Computed values

crystal  case  method  remark  log10 of the net rate per site in s⁻¹, ignoring competing reactions (250 °C)  log10 of the net rate per site in s⁻¹, ignoring competing reactions (400 °C)  log10 of the net rate per site in s⁻¹, ignoring competing reactions (550 °C)
amorphous SiO2 surface with an OH density of 4.1 nm⁻²  reaction [C4H7O2]* + MoO2Cl2 → Cl* + [C4H7O2]MoO2Cl at a full inhibitor layer of butanoic acid (bound by nPrCOOH + OH* → C4H7O2* + H2O; 3.4 per nm²), surface cell area 1.45 nm², p = 10 Pa  transition-state theory on HSE06-D3(BJ)//r2SCAN+rVV10  not checked against measurements; one patch of a glass that a learned potential made; the slab has a lower form; with estimated vibrations  -11.7  -9.3  -7.7